| compound | system | theory | remark | defect segregation energy with respect to bulk CuAl2 (negative = bound) [eV] |
|---|---|---|---|---|
| diffusion of the interstitial N along the (211) twin boundary in θ-CuAl2 | - | RPBE | not checked against measurements | -0.24 |
| diffusion of the Cu self-interstitial along the coincidence interface of Al-terminated θ-CuAl2(001) with TiN(001) | 1:4 supercell match, relative rotation 0°, with the strain (0.3% and 0.3%) applied to TiN | r2SCAN meta-GGA | this method missed its lab check; an idealized interface | -1.54 |
| diffusion of the Al self-interstitial along the coincidence interface of Al-terminated θ-CuAl2(001) with O-terminated α-quartz SiO2(0001) | matched at 3:5 surface cells, rotated by 15°, SiO2 strained by 3.5% and -0.4% | RPBE | the same calculation in r2SCAN missed its lab check; an idealized interface; the defect's lowest form includes an antisite, and might come apart | -1.08 |
| diffusion of the Cu vacancy along the metastable form of the coincidence interface of Al-terminated θ-CuAl2(001) with N-terminated WC-type TaN(0001) | matched at 3:15 surface cells, rotated by 15°, TaN strained by 0.1% and -3.7% | RPBE | the same calculation in r2SCAN missed its lab check; an idealized interface; the clean interface may be only metastable; a lower structure may exist | -0.71 |